PBEsol gives ScInN2 in R-3m (+1.6% biaxial strain in the (0001) plane, other dimensions held) (remark: without LO-TO splitting) a highest Γ-point phonon frequency of 556 1/cm.
MACE-MPA-0 (machine-learned potential) gives Ba4PbZr5O15 in P4/mmm a C44 of 70.49 GPa, a Poisson's ratio (Voigt–Reuss–Hill average) of 0.272, a longitudinal sound speed in the polycrystalline material of 6.442 km/s, a polycrystalline transverse sound velocity of 3.603 km/s and an elastic Debye temperature θD of 480.8 K.